Computed values

- amorphous InGaZnO4, O atom (bonded to 2 In and 2 Zn; 2.81 Å from the defect) at interstitial H (charge +1; as a hydroxyl; nearest metals Zn at 2.2 Å, Zn at 2.4 Å, Zn at 2.7 Å, In at 2.7 Å and In at 2.9 Å): HSE06 on r2SCAN geometries (remark: such values missed their lab check; a learned potential made the glass) ¹⁷O QCC (C_Q) -2.53 MHz
- wurtzite AlN doped with 16.7% In on the cation sites, (0001) film at +2% biaxial strain, one quasi-random Al40In8N48 cell, uniform polarization reversal through the layered hexagonal structure: r²SCAN (remark: not checked against measurements) energy barrier for polarization reversal 372.6 meV per formula unit, reaction energy of polarization switching, E_final − E_initial, without dopant rearrangement 0.1 meV per formula unit, P_s = ΔP/2 along the c axis 121.3 μC/cm²
- reaction Ti(N(CH3)2)* → Ti(CH3NCH2)* + H* on Si/Ti-terminated C54-TiSi2(131) (axes a < b < c): RPBE//rev-vdW-DF2 (remark: this method puts whole depositions too far uphill) reaction energy for separately adsorbed reactants and products 0.26 eV
- hexagonal wurtzite ZnO with 6.25% oxygen deficiency in the form of uncompensated vacancies, stress-free, Zn48O45 cell: DFT-LDA (remark: the same calculation in r2SCAN+rVV10 missed its lab check) ordinary component of the high-frequency dielectric tensor, E ⊥ c 5.00, high-frequency relative permittivity ε_∞ along c 5.11